Compound	Symmetry	Case	Functional	Remark	Result
BiRuO₃	R3c	[0001] axis strained uniaxially by +1.2%	r²SCAN	-	density of states within about 0.2 eV of the Fermi level 0.632 states/eV per atom; energy relative to the unstrained cell 0.206 meV/atom; uniaxial stress, positive in tension 0.761 GPa
ScB₃N₄	P6̄m2	-	rev-vdW-DF2	-	density of states within about 0.2 eV of the Fermi level 0.168 states/eV per atom
NbNiSi₄	R3̄m	-	PBEsol	-	density of states within about 0.2 eV of the Fermi level 0.385 states/eV per atom
Ba₂TiMoO₆	Fm3̄m	using the Pb₂TiMoO₆ cell parameters	optB88-vdW	-	density of states within about 0.2 eV of the Fermi level 0.338 states/eV per atom
cubic lanthanum titanium trioxide	-	(001)-plane biaxial strain: +1.2%	r2SCAN+rVV10	-	density of states within about 0.2 eV of the Fermi level 0.410 states/eV per atom; energy relative to the unstrained cell 3.313 meV/atom; mean in-plane stress, positive in tension 4.028 GPa
ZrMoP₂	Imm2	[001] axis strained uniaxially by +0.5%	PBE	-	density of states within about 0.2 eV of the Fermi level 0.288 states/eV per atom
SiSn	P-3m1	-	PBEsol	doubtful	density of states within about 0.2 eV of the Fermi level 0.282 states/eV per atom
InPb2N	P63/mmc	-	r²SCAN	-	density of states within about 0.2 eV of the Fermi level 0.414 states/eV per atom